Computed values

We ran DD-PBE0 on HSE06 geometries on Zr on Hf's site next to interstitial O in HfO2 in Pca21 (charge -1, spin 1/2, about C1 symmetry, nucleus: Hf with 8 O at 2.06 to 2.48 Å, 2.1 Å from the atom with the most spin) (remark: this charge is never the stable one; the electron may be partly the host's own; the isotropic part lacks core polarization) and found that its A_iso(¹⁷⁷Hf) is -24.2 MHz and its axial part (A∥ − A_iso)/2 of the ¹⁷⁷Hf hyperfine tensor is 0.91 MHz.

We ran PBEsol on HSE06 geometries on La_Zr–W_Hf in HfZrO4 in Pc (polar orthorhombic phase, Hf and Zr in alternate (001) planes, charge -2, spin 3/2, about C1 symmetry, nucleus: Hf with 7 O at 2.04 to 2.25 Å, 3.41 Å from the atom with the most spin) (remark: hardly checked against measurements for such a metal; the isotropic part lacks core polarization) and found that its A_iso(¹⁷⁷Hf) is 4.97 MHz and its axial part (A∥ − A_iso)/2 of the ¹⁷⁷Hf hyperfine tensor is 0.15 MHz.